Computed values

r²SCAN ΔSCF predicts that a pair made of an Y substitutional on Zr and a Ta substitutional on Hf (Y_Zr–Ta_Hf) in HfO₄Zr in Pc, No. 7 (polar orthorhombic phase, Hf and Zr in alternate (001) planes, charge 0, atom: Ta with 7 O at 1.93 to 2.26 Å, part of the defect) (remark: such values missed their lab check, which had only other elements; the frozen core may make Ta's shifts 10 to 20% too large) has a core-level Ta 4f binding-energy shift (relative to Ta on Hf's site at charge +1) of -0.23 eV, an initial-state part of the Ta 4f shift (relative to Ta on Hf's site at charge +1) of -0.25 eV and a final-state (screening) part of the Ta 4f shift (relative to Ta on Hf's site at charge +1) of 0.02 eV.

PBEsol ΔSCF on r²SCAN geometries gives a Ta atom (bonded to 5 N at 2.21 to 2.26 Å and 1 Ta at 2.87 Å; 3.0 Å from the defect's centre; 2.1 Å into the electrode from the electrode's outer plane) at O on N's site (0.9 Å outside the electrode's outer plane) in a stack of amorphous HfO₂ sandwiched between TaN(001) electrodes with 4.8 additional O atoms/nm² (remark: atoms' shifts narrowly missed their lab check; one small model of the interface; the stack has a lower, rebuilt form) a core-level Ta 4f binding-energy shift (relative to the same atom without the defect) of -0.26 eV, an initial-state part of the Ta 4f shift (relative to the same atom without the defect) of -0.27 eV and a final-state (screening) part of the Ta 4f shift (relative to the same atom without the defect) of 0.01 eV.

r²SCAN ΔSCF predicts that a Ta atom (bonded to 5 N at 2.06 to 2.32 Å and 1 F at 2.21 Å; bonded to the added F; in the electrode's outer plane) at F on O's site (2.1 Å into the amorphous Al2O3 from the electrode's outer plane) in a stack of amorphous Al₂O₃ sandwiched between TaN(001) electrodes with 4.8 additional O atoms/nm² (remark: atoms' shifts narrowly missed their lab check; one small model of the interface; the stack has a lower, rebuilt form) has a core-level Ta 4f binding-energy shift (relative to the same atom without the defect) of -0.22 eV.

HSE06 ΔSCF on r²SCAN geometries gives Si on Hf's site next to Ta on Hf's site in monoclinic HfO2 in P21/c (charge +1, atom: Ta with 7 O at 1.96 to 2.24 Å, part of the defect) (remark: such values missed their lab check, which had only other elements; the frozen core may make Ta's shifts 10 to 20% too large) a core-level Ta 4f binding-energy shift (relative to Ta on Hf's site at charge +1) of -0.40 eV.